Calculated properties

- Zr2SrBaO6 in Fm-3m: MACE-MPA-0 (machine-learned potential) wavenumber of the lowest-lying optical phonon at the Brillouin zone centre (negative if imaginary) -139.8 cm⁻¹
- Ti2CN in P4/mmm: r2SCAN+SOC (remark: doubtful: it includes the strain energy of another functional's geometry) ΔHf -1.54 eV per atom